Formula & System & Method & Remark & Slab ε$_{LUMO}$ referenced to the vacuum level (after the step, any evolved gas removed) [eV] \\
\hline
Si(100)-2×1 saturated with coadsorbed NH$_{2}$ and H (one pair per dimer, all NH$_{2}$ on one side of the row) & reaction N-H* + Si2Cl6 → N-Si(SiCl3)Cl2* + HCl (first ligand exchange; SiCl3 = trichlorosilyl), 1.18 nm² supercell & HSE06-D3(BJ)//r²SCAN+rVV10 & its k-points omit Γ, so the gap may be too wide & -3.27 \\